Simulation summary

When Al6CoZn2 [P-62m] is calculated with r2SCAN, the minimum Co–Al interatomic distance is 2.43 Å and the minimum Zn–Al interatomic distance is 2.61 Å. We ran r2SCAN+rVV10 on C8H2Ag5N5O9 [P-1] and found that its minimum Ag–N interatomic distance is 2.22 Å.